First-principles data

| Compound | Space group | System | Theory | Result |
|---|---|---|---|---|
| lead diselenide | Pa-3, #205 | (110) face, 5.1-Å-thick slab | r2SCAN | electron affinity (EA) 3.49 eV |
| HfMoO<sub>4</sub> | Cmmm, #65 | (100) face, 13.4-Å-thick slab | r2SCAN+rVV10 | total magnetic moment per atom 0.33 μB per atom |
| Cl<sub>2</sub>K | C2/m, #12 | (010) face, 6.5-Å-thick slab | HSE12 | electron affinity (EA) 2.37 eV |
| OSiTi<sub>3</sub> | Cmcm, #63 | As-for-Si substitution (AsSi), substitution level 1/6 | HSE12s | DOS within ~0.4 eV of E<sub>F</sub> 0.307 states/eV per atom |